Calculated properties

linear response in PBEsol run on Al₃ZnSr (I4mm, No. 107) finished: electron-phonon coupling λ = 0.26
linear response in PBEsol run on A15 AlMo₃ finished: electron-phonon coupling λ = 0.29